Calculated properties

compound & symmetry & theory & average electron effective mass [m₀] \\
\hline
Ag4GeTe3 & Cc & r2SCAN+rVV10 & 0.69 \\
W2TbLiO8 & P2/c & DFT (r2SCAN) & 5.30 \\
ZnMnSe2O8 & I-4m2 & r2SCAN+U & 0.38 \\
Ac2FeCrO6 & P4/mmm & r2SCAN+U & 5.80 \\